First-principles data

Task: estimate the RPBE + transition-state theory with a kT/h prefactor result for Si dangling bond back-bonded to two Si and one O near the HfSiO4/Si(001) interface (0.6 Å into the Si from interface 2, the lower (001) face of Si against HfSiO4, total charge 0, reaction: Si-H → bare Si + H on a nearby anion) (remark: one path at one site in one model; the same calculation in HSE06 missed its lab check).
Answer: log10 of the forward rate constant (s⁻¹) from the ZPE-corrected barrier at 125 °C -16.4, log10 of the forward rate constant (s⁻¹) from the ZPE-corrected barrier at 400 °C -4.2, log10 of the backward rate constant in s⁻¹, including ZPE correction, at 125 °C 7.3 and log10 of the backward rate constant in s⁻¹, including ZPE correction, at 400 °C 9.8

Task: estimate the r2SCAN + transition-state theory with a kT/h prefactor result for a dangling bond on a Si atom bonded to three O atoms, near the interface of nitrided SiO2 on Si0.75Ge0.25(110) strained to Si (6.1 Å into the amorphous SiO2 from interface 1, total charge 0, reaction: Si• + HF → Si-F + H) (remark: one path at one site in one model; the released atom ends up bonded, not free; the reactants have a lower arrangement; not checked against measurements).
Answer: log10 of the forward rate constant (s⁻¹) from the ZPE-corrected barrier at 125 °C 4.2 and log10 of the forward rate constant (s⁻¹) from the ZPE-corrected barrier at 400 °C 8.0

Q: What does RPBE + transition-state theory with a kT/h prefactor give for a regular Si–N bond near the nitrided SiO2/Si(001) interface (1.5 Å into the amorphous SiO2 from interface 1, total charge 0, reaction: Si-N + HCl → Si-Cl + H-N) (remark: one path at one site in one model; may include a change elsewhere in the stack; not checked against measurements)?
A: The log10 of the forward rate constant (s⁻¹) from the ZPE-corrected barrier at 125 °C is -21.2, the log10 of the forward rate constant (s⁻¹) from the ZPE-corrected barrier at 400 °C is -7.0, the log10 of the backward rate constant in s⁻¹, including ZPE correction, at 125 °C is -11.5 and the log10 of the backward rate constant in s⁻¹, including ZPE correction, at 400 °C is -1.3.

Q: What does HSE06 + transition-state theory with a kT/h prefactor give for an N vacancy near the interface of pseudomorphic Al0.25Ga0.75N on GaN(0001) (3.5 Å into the Al0.25Ga0.75N from interface 1, the Ga face, (0001), of GaN against Al0.25Ga0.75N, total charge +2, reaction: H in the N vacancy → the vacancy + H on a nearby anion) (remark: one path at one site in one model; not checked against measurements)?
A: The log10 of the forward rate constant (s⁻¹) from the ZPE-corrected barrier at 125 °C is -15.6, the log10 of the forward rate constant (s⁻¹) from the ZPE-corrected barrier at 400 °C is -3.7, the log10 of the backward rate constant in s⁻¹, including ZPE correction, at 125 °C is 4.0 and the log10 of the backward rate constant in s⁻¹, including ZPE correction, at 400 °C is 7.9.

Q: What does HSE06 + transition-state theory with a kT/h prefactor give for the oxygen vacancy near the interface between HfO2 and Ga-terminated GaAs(001) (0.1 Å into the GaAs from interface 1, the upper cation-terminated (001) face of GaAs against HfO2, total charge 0, reaction: the O vacancy + H2 → 2 H on its cations) (remark: one path at one site in one model; not checked against measurements)?
A: The log10 of the forward rate constant (s⁻¹) from the ZPE-corrected barrier at 125 °C is -5.7 and the log10 of the forward rate constant (s⁻¹) from the ZPE-corrected barrier at 400 °C is 2.1.

Q: What does HSE06 + transition-state theory with a kT/h prefactor give for an O vacancy near the interface of amorphous La2O3 on amorphous SiO2 (0.8 Å into the amorphous La2O3 from interface 2, total charge +1, reaction: H in the O vacancy → the vacancy + H on a nearby anion) (remark: one path at one site in one model; not checked against measurements)?
A: The log10 of the forward rate constant (s⁻¹) from the ZPE-corrected barrier at 125 °C is -4.7, the log10 of the forward rate constant (s⁻¹) from the ZPE-corrected barrier at 400 °C is 2.7, the log10 of the backward rate constant in s⁻¹, including ZPE correction, at 125 °C is 8.2 and the log10 of the backward rate constant in s⁻¹, including ZPE correction, at 400 °C is 10.3.

Task: estimate the r2SCAN + transition-state theory with a kT/h prefactor result for a threefold-coordinated As with a dangling bond (bonded to one Al, one Ga and one In) near the interface of Al2O3 on As-terminated (001) In0.5Ga0.5As (1.0 Å into the In0.5Ga0.5As from interface 2, the lower As-terminated (001) face of In0.5Ga0.5As against Al2O3, total charge 0, reaction: As-H + NH3 → As-NH2 + H2) (remark: one path at one site in one model; not checked against measurements).
Answer: log10 of the forward rate constant (s⁻¹) from the ZPE-corrected barrier at 125 °C -15.3, log10 of the forward rate constant (s⁻¹) from the ZPE-corrected barrier at 400 °C -3.5, log10 of the backward rate constant in s⁻¹, including ZPE correction, at 125 °C 0.3 and log10 of the backward rate constant in s⁻¹, including ZPE correction, at 400 °C 5.7

Q: What does HISS + transition-state theory with a kT/h prefactor give for an O vacancy near the interface of SiO2 on Si0.5Ge0.5(001) strained to Si (0.9 Å into the Si0.5Ge0.5 from interface 1, total charge 0, reaction: among the atoms of Si-Si + NH3, a step that breaks N-H and forms Si-H) (remark: one path at one site in one model; a more direct path may be much lower; not checked against measurements)?
A: The log10 of the forward rate constant (s⁻¹) from the ZPE-corrected barrier at 125 °C is 10.3, the log10 of the forward rate constant (s⁻¹) from the ZPE-corrected barrier at 400 °C is 11.6, the log10 of the backward rate constant in s⁻¹, including ZPE correction, at 125 °C is 1.4 and the log10 of the backward rate constant in s⁻¹, including ZPE correction, at 400 °C is 6.3.

Task: estimate the r2SCAN + transition-state theory with a kT/h prefactor result for the •Ge≡Ge3 defect near the HfO2/Ge(001) interface (0.7 Å into the Ge from interface 2, the lower (001) face of Ge against HfO2, total charge -1, reaction: Ge-H + H in a bond of the channel → bare Ge + H2) (remark: one path at one site in one model; the bonds that change differ from those named; not checked against measurements).
Answer: log10 of the forward rate constant (s⁻¹) from the ZPE-corrected barrier at 125 °C 5.3, log10 of the forward rate constant (s⁻¹) from the ZPE-corrected barrier at 400 °C 8.6, log10 of the backward rate constant in s⁻¹, including ZPE correction, at 125 °C -5.8 and log10 of the backward rate constant in s⁻¹, including ZPE correction, at 400 °C 2.1

Q: What does HSE06 + transition-state theory with a kT/h prefactor give for an In dangling bond (backed by two P and one O) near the interface of HfO2 on In-terminated InP(001) (0.9 Å into the InP from interface 2, the lower cation-terminated (001) face of InP against HfO2, total charge 0, reaction: In-H → bare In + H in a nearby bond) (remark: one path at one site in one model; the bonds that change differ from those named; not checked against measurements)?
A: The log10 of the forward rate constant (s⁻¹) from the ZPE-corrected barrier at 125 °C is -10.0 and the log10 of the forward rate constant (s⁻¹) from the ZPE-corrected barrier at 400 °C is -0.4.

Task: estimate the r2SCAN+rVV10 + transition-state theory with a kT/h prefactor result for a Ga dangling bond back-bonded to three N atoms near the Al2SiO5/GaN(0001) interface (0.9 Å into the GaN from interface 1, the Ga face, (0001), of GaN against Al2SiO5, total charge 0, reaction: Ga-H + H′2 → Ga-H′ + HH′) (remark: one path at one site in one model; not checked against measurements).
Answer: log10 of the forward rate constant (s⁻¹) from the ZPE-corrected barrier at 125 °C 1.8, log10 of the forward rate constant (s⁻¹) from the ZPE-corrected barrier at 400 °C 6.6, log10 of the backward rate constant in s⁻¹, including ZPE correction, at 125 °C 5.3 and log10 of the backward rate constant in s⁻¹, including ZPE correction, at 400 °C 8.7

Q: What does HSE06 + transition-state theory with a kT/h prefactor give for the oxygen monovacancy in the near-interface region of nitrogen-incorporated SiO2 on the 4H-SiC polar faces (0.6 Å into the amorphous SiO2 from interface 2, the C face, (000-1), of 4H-SiC against nitrided SiO2, total charge +1, reaction: among the atoms of Si-H-C, a step that breaks C-H and forms C-Si and O-H) (remark: one path at one site in one model; a more direct path may be much lower; not checked against measurements)?
A: The log10 of the forward rate constant (s⁻¹) from the ZPE-corrected barrier at 125 °C is -2.2 and the log10 of the forward rate constant (s⁻¹) from the ZPE-corrected barrier at 400 °C is 4.2.

Task: estimate the r2SCAN + transition-state theory with a kT/h prefactor result for V_O near the orthorhombic Hf0.5Zr0.5O2(100)/amorphous SiO2 interface (5.9 Å into the orthorhombic Hf0.5Zr0.5O2 from interface 1, total charge +2, reaction: H in the O vacancy + H on a nearby anion → the vacancy + H2) (remark: one path at one site in one model; the reactants have a lower arrangement; not checked against measurements).
Answer: log10 of the forward rate constant (s⁻¹) from the ZPE-corrected barrier at 125 °C 3.2 and log10 of the forward rate constant (s⁻¹) from the ZPE-corrected barrier at 400 °C 7.4

Task: estimate the r2SCAN + transition-state theory with a kT/h prefactor result for a regular Al-O bond near the interface of Al2O3 on 4H-SiC(0001) (1.3 Å into the amorphous Al2O3 from interface 1, the Si face, (0001), of 4H-SiC against Al2O3, total charge 0, reaction: among the atoms of Al-O + HF, a step that breaks O-H and forms O-H) (remark: one path at one site in one model; a more direct path may be much lower; not checked against measurements).
Answer: log10 of the forward rate constant (s⁻¹) from the ZPE-corrected barrier at 125 °C 0.1, log10 of the forward rate constant (s⁻¹) from the ZPE-corrected barrier at 400 °C 5.6, log10 of the backward rate constant in s⁻¹, including ZPE correction, at 125 °C 5.0 and log10 of the backward rate constant in s⁻¹, including ZPE correction, at 400 °C 8.5

Task: estimate the r2SCAN + transition-state theory with a kT/h prefactor result for a Ge•(Si₂Ge) dangling bond near the relaxed Si0.25Ge0.75(001)/SiO2 boundary (1.4 Å into the Si0.25Ge0.75 from interface 1, total charge 0, reaction: Ge-H → bare Ge + H in a nearby bond) (remark: one path at one site in one model; more than one step, with one saddle converged; the same calculation in HSE06 missed its lab check).
Answer: log10 of the forward rate constant (s⁻¹) from the ZPE-corrected barrier at 125 °C -13.4, log10 of the forward rate constant (s⁻¹) from the ZPE-corrected barrier at 400 °C -2.4, log10 of the backward rate constant in s⁻¹, including ZPE correction, at 125 °C 5.7 and log10 of the backward rate constant in s⁻¹, including ZPE correction, at 400 °C 8.9

Task: estimate the r2SCAN + transition-state theory with a kT/h prefactor result for a Si dangling bond (backed by three N) near the interface of Si3N4 on the polar faces of Al0.25Ga0.75N (1.0 Å into the amorphous Si3N4 from interface 2, the N face, (000-1), of Al0.25Ga0.75N against Si3N4, total charge 0, reaction: Si-H + NH3 → Si-NH2 + H2) (remark: one path at one site in one model; not checked against measurements).
Answer: log10 of the forward rate constant (s⁻¹) from the ZPE-corrected barrier at 125 °C -9.9, log10 of the forward rate constant (s⁻¹) from the ZPE-corrected barrier at 400 °C -0.3, log10 of the backward rate constant in s⁻¹, including ZPE correction, at 125 °C -2.2 and log10 of the backward rate constant in s⁻¹, including ZPE correction, at 400 °C 4.2